Calculated properties

Compound, System, Method, Remark, Result
clean (1̄11) face of ZrO₂ in the monoclinic phase, "surface Zr atom (bonded to 6 O and H, and to N of the adsorbate; 1.3 Å below the adsorbate-free surface's top heavy atom) beside the adsorbed product of the step SiMe3(NMe2) → SiMe3* + NMe2*, adsorbate coverage of 0.75 per nm²", PBEsol ΔSCF on r²SCAN+rVV10 geometries, "its lab check passed, but had no case like this; the product may have lower forms; less sure for a transition metal in a compound", core-level Zr 3d5/2 binding-energy shift (relative to the substrate's own line) -0.16 eV
reaction NbH3Cp2* → NbH3(cyclo[CCHCHCHCH])(Cp)* + H* on Si-terminated NbSi2(10-12), -, harmonic transition-state theory on rev-vdW-DF2, "this method missed its lab check on barriers; the barrier may be far too high, as the path may not begin at the reactant's lowest pose", "log10 of the forward rate constant in s⁻¹ (200 °C) 11.1; log10 of the forward rate constant in s⁻¹ (300 °C) 11.4; log10 of the forward rate constant in s⁻¹ (400 °C) 11.6; log10 of the backward rate constant in s⁻¹ (300 °C, per site at unit coverages) 3.3; log10 of the reaction probability per collision from the gas (300 °C) 0.0"
elementary step cyclo[CH₂CH₂CHCHCH₂CHCHCH]* + O* -> cyclo[CH₂CHCHCHCH₂CHCHCH]* + OH* on the Rh(111) surface, -, RPBE//rev-vdW-DF2, not checked against measurements, reaction energy (each species adsorbed separately) 0.05 eV
amorphous In-Zn-O with In:Zn = 1:3, "Zn atom (bonded to 4 O; 3.93 Å from the defect) (the lower in coupling of 2 such) at an O vacancy holding one H (charge +1; as H on metal; the missing O was bonded to 1 In and 3 Zn; nearest metals Zn at 1.9 Å, Zn at 1.9 Å, Zn at 2.5 Å, In at 2.7 Å and In at 3.3 Å)", LAK on r²SCAN geometries, such values missed their lab check; a learned potential made the glass; the structure isn't a minimum in HSE06, quadrupole coupling C_Q of ⁶⁷Zn -25.8 MHz
gaseous SiMeF3, name: trifluoro(methyl)silane, CCSD(T)//ωB97X-D3(BJ), not checked against measurements, vertical ionization energy 13.26 eV; adiabatic ionization energy 11.73 eV
"tetragonal (P42/nmc) Hf0.5Zr0.5O2 with La on 12.5% of the cation sites, Ge on 6.25% of the cation sites and compensating vacancies on 3.12% of the O sites", "stress-free, one quasi-random Hf13Zr13La4Ge2O62 cell", r²SCAN+rVV10, "not checked against measurements; the tetragonal cell is distorted, and is tetragonal only on average; the atoms moved further after the cell was relaxed, which leaves some stress", Hill bulk modulus 168 GPa; Hill shear modulus 62 GPa
reaction Ti(N(CH3)2)2Cp(NH)* → Ti(N(CH3)2)2(Cp)* + NH* on N/Ti-terminated TiN(100), -, rev-vdW-DF2, "this method missed its lab check; only an estimate, as no saddle converged", activation barrier from the adsorbed reactant 1.76 eV
Ge–Si bond-breaking step for Ge(OSiH₃)₃-SiH₃ + HF₂⁻ in aqueous solution (cluster model of the SiGe underlying the native oxide), "microsolvated by 3 extra waters, 1 mol/L etchant, associative route", LC-ωPBE-D3(BJ)/SMD//B3LYP-D4, "this method missed its lab check; B3LYP-D4 and ωB97M-V disagree, so the saddle may be misplaced; ωB97M-V's barriers for Ge and SiGe are far above those from measured etch rates", "Gibbs energy barrier at 25 °C (largest rise from the reactants or any minimum reached first) 185.2 kJ/mol; log10 of the Eyring rate per bond in s⁻¹ (25 °C, 1 mol/L of etchant) -19.7"